Computed values

Formula  Symmetry  Method  Result
V2Si2O7  P-1, #2  HSE06  sizes of the largest moments within atomic spheres (V) 1.55 μB
barium lutetium copper oxide (Ba2LuCu3O6)  P4/mmm, #123  r2SCAN+U  largest spin moment within a sphere 0.59 μB
rubidium silver telluride (RbAg3Te2)  C2/m, #12  r2SCAN+rVV10  computed least direct gap 0.63 eV; computed band gap with spin-orbit coupling 0.51 eV
lanthanum cerium mercury oxide (LaCeHgO2)  I4mm, #107  r2SCAN  nearest neighbours (Ce–O) 2.33 Å; nearest neighbours (La–O) 2.40 Å; nearest neighbours (La–Hg) 3.54 Å
BaCuAu  P-6m2  r2SCAN  nearest neighbours (Cu–Au) 2.63 Å; nearest neighbours (Ba–Cu) 3.44 Å
lanthanum zinc silicide (La2ZnSi2)  C2/m, #12  HSE06  computed band gap 0.0 eV
rubidium oxide (RbO3)  P21/c, #14  r2SCAN  elastic constant (C11) 29.0 GPa; elastic constant (C12) 12.3 GPa; elastic constant (C13) 14.1 GPa; elastic constant (C22) 26.0 GPa; elastic constant (C23) 14.3 GPa; elastic constant (C33) 46.9 GPa
strontium lanthanum selenide (SrLa2Se4)  Fd-3m, #227  r2SCAN+rVV10  elastic constant (C11) 48.7 GPa; elastic constant (C12) 43.1 GPa; elastic constant (C44) 14.8 GPa